formula & symmetry & method & remark & ΔE vs. P3m1 order [meV atom⁻¹] \\
\hline
trigonal SSeW & P3̄m1 & LDA (VWN) & doubtful: it includes the strain energy of another functional's geometry & -0.093 \\